Computed values

crystal	case	theory	remark	ΔEB(Zn 1s, initial state) with respect to the pristine-film Zn average [eV]	defect-induced initial-state shift in the Zn 1s binding energy of the same atom [eV]
InGaZnO₄ in a low-density amorphous state at 5.53 g/cm³	Zn atom (bonded to 4 O; 2.46 Å from the defect) at interstitial H (charge -1; as a hydroxyl; nearest metals Zn at 2.4 Å, Zn at 2.5 Å, Zn at 2.7 Å, In at 3.2 Å and Ga at 3.3 Å)	DFT (r2SCAN)	not checked against measurements; a learned potential made the glass; it may ionize in a larger cell; metals trap two of the electrons, and in HSE06 such forms are almost never as stable as charge +1; includes a lasting rearrangement of the glass; without the cell's charged background, about 0.2 eV higher per unit of positive charge; with the core hole its sign may differ	0.36	0.37